- Mo(CO)6 adsorbate on a bare germanium (100) substrate, p(2×2) buckled-dimer surface, coverage 0.78 per nm², intact: r2SCAN+rVV10 (remark: at best metastable, as a reacted form is lower in r2SCAN+rVV10) net Bader charge on the adsorbate -0.09 e, vacuum level shift on adsorption -0.08 eV
- WO2(CH3)Cl(ads) on W(110): rev-vdW-DF2 (remark: some starts fell apart, so it may be short-lived) net Bader charge on the adsorbate -1.41 e, work function change on adsorption (one adsorbate per 1.14 nm²) 0.04 eV, highest harmonic wavenumber of the adsorbate 3022 cm-1
- Ti(NMe2)4 adsorbed on β-Si3N4(0001) with 6.0 NH2 and 6.0 NH per nm², coverage 0.67 per nm², intact: r2SCAN+rVV10 net Bader charge on the adsorbate 0.01 e, vacuum level shift on adsorption -0.08 eV
- Hf(OtBu)4 adsorbed on bare Mo(110), coverage 0.65 per nm², intact: r2SCAN+rVV10 net Bader charge on the adsorbate -0.76 e, work function change on adsorption -1.63 eV
- Si(nPr)(OMe)3 adsorbed on amorphous HfO2 with 6.7 OH per nm², coverage 0.42 per nm², intact: r2SCAN+rVV10 (remark: one small patch, and a learned potential made the glass) net Bader charge on the adsorbate 0.00 e, vacuum level shift on adsorption -0.26 eV
- Al(C2H5)Cl(ads) on IrAl(110) with Al/Ir termination: rev-vdW-DF2 net Bader charge on the adsorbate 0.54 e, work function change on adsorption (one adsorbate per 1.02 nm²) -0.06 eV, highest harmonic wavenumber of the adsorbate 2966 cm-1
- Ni(tmeda)Cl adsorbed on Ni-terminated δ-Ni2Si(100) (axes b < a < c), tmeda: tetramethylethylenediamine: rev-vdW-DF2 (remark: some starts fell apart, so it may be short-lived) net Bader charge on the adsorbate -0.21 e, work function change on adsorption (one adsorbate per 1.57 nm²) -1.18 eV, highest harmonic wavenumber of the adsorbate 3054 cm-1
- N2H4 on the siloxane-terminated α-quartz SiO2(0001) surface, coverage 0.70 per nm², intact: r2SCAN+rVV10 net Bader charge on the adsorbate 0.07 e, vacuum level shift on adsorption -0.55 eV